DFT results

SiI2 adsorbed on Ni/Si-terminated NiSi(111) was studied in RPBE//rev-vdW-DF2 (remark: the same calculation in rev-vdW-DF2 missed its lab check; the surface itself rearranges; a bond is so stretched that an adsorbate may be little more than its pieces; some starts fell apart, so it may be short-lived), where its energy of adsorption (negative = exothermic) equals -1.81 eV and its formation energy E_f with respect to gaseous HI, SiH₄ and H₂ equals -1.83 eV.
Within PBEsol on r2SCAN geometries, an additional gallium atom in the amorphous InGaZnO₄ matrix (charge +3, Fermi level at mid-gap, mean over cells' lowest sites) (remark: not checked against measurements; a learned potential made the glass) is found to have a formation energy in the Ga-rich limit (bulk Ga reference) of -4.03 eV and a solution energy relative to a free Ga atom of -7.09 eV.
the gas-phase dissociative ionization e⁻ + SiH(OEt)3 → SiH(OEt)2⁺ + OEt + 2 e⁻ was studied in ωB97M-V//ωB97X-D3(BJ) (remark: not checked against measurements; a structure keeps a stray imaginary mode), where its 0 K thermochemical limit for the reaction equals 11.26 eV.
substitutional W on the N site (W_N) in freestanding monolayer h-BN was studied in HSE06 hybrid DFT (remark: such values missed their lab check), where its (+1/0) level relative to the valence band maximum equals 0.78 eV, its (+1/0) transition level referenced to vacuum equals -5.78 eV, its (0/−1) level relative to the valence band maximum equals 4.04 eV and its (0/-1) transition level referenced to vacuum equals -2.53 eV.
An In atom (bonded to 4 O; to 5 O without the defect; 2.16 Å from the defect) at an O vacancy (charge 0; the missing O was bonded to 2 In and 2 Zn; nearest metals In at 1.7 Å, Zn at 2.1 Å, In at 2.2 Å, Zn at 2.6 Å and Ga at 3.2 Å) in amorphous indium gallium zinc oxide with an atomic ratio of In:Ga:Zn = 3:1:1 was studied in LAK on r2SCAN geometries (remark: such values missed their lab check, which had only other elements; a learned potential made the glass), where its C_Q (e²qQ/h) of ¹¹⁵In equals 317 MHz.
Within HSE06-D3//r2SCAN+rVV10, SiF₄/chlorinated rutile-TiO₂(110) (Cl_t 2.6 nm⁻², Cl_br 2.6 nm⁻²) (coverage 0.87 per nm², reacted: split into SiF3 (on O) and F (on Ti), 1 Si-F bond opened) (remark: not checked against measurements; depends on the slab's thickness; other products may be lower) is found to have a reactive adsorption energy relative to the gas-phase molecule (negative = exothermic) of -0.76 eV.
An O atom (bonded to 1 Ga and 3 Zn; 3.13 Å from the defect) at an O vacancy holding one H (charge -1; as H on metal; the missing O was bonded to 1 Ga and 3 Zn; nearest metals Ga at 1.8 Å, Zn at 1.9 Å, Zn at 2.2 Å, Zn at 2.6 Å and Zn at 3.3 Å) in amorphous In-Ga-Zn oxide (In:Ga:Zn = 1:3:6) was studied in r2SCAN meta-GGA (remark: not checked against measurements; a learned potential made the glass; metals trap two of the electrons, and in HSE06 such forms are almost never as stable as charge +1; without the cell's charged background, about 0.2 eV higher per unit of positive charge; with the core hole its sign may differ), where its ΔEB(O 1s, initial state) with respect to the pristine-film O average equals 0.60 eV and its ΔEB(O 1s, initial state) with respect to the same site in the defect-free cell equals 0.05 eV.
the aqueous-phase Si-H cleavage reaction between HF and the Si(GeH₃)(OH)₂-H cluster representing SiGe (3 further explicit waters, etchant at 1 mol/L, an alternative to the lowest path found, associative path) was studied in ωB97M-V/SMD//B3LYP-D4 (remark: this method missed its lab check; a structure keeps a stray imaginary mode), where its Gibbs energy of activation at 25 °C taken as the largest increase from the reactants or any preceding minimum equals 71.6 kJ/mol.
an additional gold atom in the amorphous As₂Se₃ matrix (charge 0, mean over cells' lowest sites) was studied in DD-PBE0 on r2SCAN geometries (remark: not checked against measurements; a learned potential made the glass; the guest binds to a flaw of the glass in some cells; charge or spin leaves the guest in some cells), where its solution energy relative to a free Au atom equals -2.38 eV.
Within r2SCAN-D4//ωB97X-D3(BJ), the gas-phase electron-impact dissociative ionization e + RuOCl₃ → RuCl₃⁺ + O + 2e (remark: not checked against measurements) is found to have a 0 K thermochemical limit for the reaction of 13.76 eV.
Within RPBE//r2SCAN+rVV10, initially bare Ag(100), after adsorbing 6.0 Cl per nm² (1.33 nm² cell) (remark: r2SCAN+rVV10 missed its lab check on level shifts) is found to have a work function Φ of 5.73 eV and a ΔWF vs. unmodified surface of 1.68 eV.
In on C's site in 4H-SiC (space group P63mc) (4H polytype, hexagonal (h) C site, charge +1, 2 unpaired electrons, no free-carrier scattering, averaged over directions) was studied in PBEsol (partly with r2SCAN force constants) + T-matrix and Boltzmann transport (remark: the same calculation in r2SCAN missed its lab check on dopants that give free carriers; the defect's scattering is probably a little low; leaves out scattering by the defect's spin or reorientation; from a small supercell, whose images affect the defect strongly; sensitive to a small gap between the defect's levels), where its concentration of defects at which the phonon thermal conductivity at room temperature falls by 10% equals 1.6e+18 cm⁻³ and its concentration of defects at which the phonon thermal conductivity at room temperature falls by 50% equals 2.4e+19 cm⁻³.
hydrolytic cleavage of the indium–oxygen bond of the In₂O₃ model compound In(OH)₂(H₂O)-OIn(OH)₂(H₂O) facilitated by aqueous NH₃ (3 further explicit waters, etchant at 1 mol/L, hydrolysis) was studied in ωB97M-V/SMD//B3LYP-D4 (remark: this method missed its lab check; includes the metal's uptake of water; the metal may hold too few waters; forms with a further bridge, which can be much lower, were left out), where its electronic energy ΔE of the prereaction complex referenced to the free reactants equals -124.5 kJ/mol, its electronic activation energy ΔE‡ for breaking the In–O bond, referenced to infinitely separated reactants equals -84.3 kJ/mol and its electronic energy of the post-reaction complex with respect to the separated reactants equals -95.8 kJ/mol.
Within PBEsol ΔSCF on r2SCAN+rVV10 geometries, an O atom (bonded to H and C, and to Hf of the surface; donating an H bond to O) of intact adsorbed hexafluoroacetylacetone (enol) on a-HfO₂ (6.7 OH/nm²) (coverage 0.84 per nm²) (remark: not checked against measurements; one small patch, and a learned potential made the glass; at best metastable, as a reacted form is lower; a bond of the surface opens) is found to have a core-level O 1s binding-energy shift (relative to O bonded to H and C in gaseous Hhfac) of -2.34 eV.
the aqueous cleavage of the Ga-O bond of Ga(OH)2(H2O)-OZn(OH)(H2O)2 (a cluster model of an oxide of In, Ga, Zn or Sn, such as IGZO or ITO) by HF2⁻ (3 further explicit waters, etchant at 1 mol/L, a path on which the metal first binds the new group) was studied in r2SCAN-D4/SMD//B3LYP-D4 (remark: this method missed its lab check; the metal has fewer neighbors than in many solids, so may react far more easily than its film; the metal may hold too few waters; ωB97M-V's barriers on metals are below measured ones; forms with a further bridge, which can be much lower, were left out), where its Gibbs free energy barrier at 25 °C (largest rise from the reactants or any preceding minimum, including off-path minima) equals 29.8 kJ/mol and its log10 of the per-bond transition state theory rate in s⁻¹ at 25 °C in 1 M etchant equals 7.6.
Within ωB97X-D3(BJ), gaseous Ta(CF3)F4 (name: tetrafluoro(trifluoromethyl)tantalum) is found to have a vibrational zero-point energy of 0.612 eV.